Simulation summary

- Ta3HfN6 (#11): r²SCAN L* 63, CIELAB red-green coordinate a* -1, b* -7, CIELAB chroma 7
- Ag2AuF (P4/mmm): r²SCAN L* 80, CIELAB red-green coordinate a* 6, b* 28, CIELAB chroma 28
- Cu2Pd6Sb (#12): r²SCAN L* 82, CIELAB red-green coordinate a* 1, b* 8, CIELAB chroma 8
- CaScAs (I4/mmm): r²SCAN L* 58, CIELAB red-green coordinate a* 1, b* -14, CIELAB chroma 14
- Al2CoFe (#51): r²SCAN L* 76, CIELAB red-green coordinate a* -3, b* 7, CIELAB chroma 7
- Ba6SeS3Br2 (#12): r²SCAN+rVV10 L* 23, CIELAB red-green coordinate a* -4, b* -19, CIELAB chroma 20
- In3Pd2RhMg3 (#189): r²SCAN L* 81, CIELAB red-green coordinate a* 2, b* 8, CIELAB chroma 8
- Rh4Mo (#87): r²SCAN L* 89, CIELAB red-green coordinate a* 0.00, b* 0.00, CIELAB chroma 0.00
- Sn2RhMgSr (#129): r²SCAN L* 77, CIELAB red-green coordinate a* -7, b* 6, CIELAB chroma 9
- Mg7Y2 (#63): r²SCAN L* 85, CIELAB red-green coordinate a* 1, b* 4, CIELAB chroma 4
- Cu3PtY3 (#44): r²SCAN L* 78, CIELAB red-green coordinate a* 9, b* 9, CIELAB chroma 13
- CaLa2MgN (P4/mmm): r²SCAN+rVV10 L* 74, CIELAB red-green coordinate a* -2, b* -3, CIELAB chroma 3